| Crystal | Symmetry | System | Method | Result |
|---|---|---|---|---|
| CdBeSe₂ | I4̄2d | - | r2SCAN | wavenumber of the highest-lying longitudinal polar phonon 503 cm-1 |
| CsCeZnS₃ | Cmcm | Cs 3d photoelectron line, reference: caesium, in space group 229 | r2SCAN | EB referred to the valence-band maximum (VBM) 726.01 eV; XPS chemical shift -0.59 eV; initial-state term of the binding energy shift ΔEB -1.62 eV; final-state contribution to the core-level shift 1.03 eV |